DFT results

Within PBEsol, the band of the Hf-O stretch of OH bonded to two Hf (the lower in wavenumber of 2 such; one mode per cell) at the reacting site after the step O-HfCl3* + H2O → O-HfCl2(OH)* + HCl (earlier: HfCl4 binds at O-H and loses Cl as HCl) on OH-covered monoclinic HfO2(-111) (2.3 terminal OH nm⁻², 2.3 bridging OH nm⁻²) (simulation cell of 1.3 nm²) (remark: not checked against measurements; the product may have lower forms; less sure, as it couples to atoms that were held; rough, from few k-points) is found to have an in-plane IR intensity per cell (x + y) of 120 km/mol.
a single H adatom on monolayer 1T-SnS2 was studied in r2SCAN+rVV10 (remark: not checked against measurements; may depend on the cell and k-mesh), where its atomic adsorption energy with respect to the isolated atom (negative means binding) equals -1.398 eV.